compound  symmetry  method  energy of formation [eV/atom]
triclinic SrCaW2O8  P-1  hybrid DFT (HSE06)  -2.64
tetragonal NiPt8  I4/mmm  DFT (r2SCAN)  -0.05
Ru3Sn  Cmcm  DFT (LDA)  0.12
NaZr4Cu2Si4P2Se2Cl  I4/mmm  r²SCAN+rVV10  -1.10
half-Heusler MgPtSb  -  DFT (r2SCAN)  -0.79
tetragonal KTl5In6Se12  P4/nbm  r²SCAN+rVV10  -0.74
orthorhombic Pb2BiVO6  Cmc21  DFT (r2SCAN)  -1.80
BaCa7Mn15BeP16  P3m1  DFT (r2SCAN)  -0.95
triclinic Zr7Sn15TaMoO48  P1  DFT (r2SCAN)  -2.37
tetragonal Pr5Sb2Te2  P4/nmm  r²SCAN+rVV10  -1.43
triclinic Zn3Be8SiTe12  P1  r²SCANh  -0.40
Y5Sn4  P63/mcm  DFT (r2SCAN)  -0.82
tetragonal NaSr3LaTi5O15  I-42m  DFT (r2SCAN)  -3.40
tetragonal MgMnHfO4  P4122  r²SCAN+U  -3.09
rhombohedral CuRu3O12  R3c  r²SCAN+U  -0.78
monoclinic LuTi8O6  P2/m  DFT (r2SCAN)  -2.34